Calculated properties

| Compound | Symmetry | Functional | Net magnetic moment [μB/atom] |
|---|---|---|---|
| Bi$_2$O$_6$Pt | No. 29 | r2SCAN+rVV10 | 0.00 |
| IrO$_8$Ru$_3$ | No. 71 | r2SCAN meta-GGA | 0.04 |